First-principles data

crystal, space group, case, theory, density of states within about 0.2 eV of the Fermi level [states/eV per atom]
monoclinic Bi2Te3, C2/m, at 2 GPa, r²SCAN+D3(BJ), 0.042